{"formula": "Ba2CuAg", "sg": "Pmc21", "xc": "DFT (r2SCAN)", "calculated E_gap [eV]": 0.00}
{"formula": "cubic double perovskite Sr2MnWO6", "sg": "Fm-3m", "xc": "r2SCAN+U", "net spin moment [μ_B/atom]": 0.00}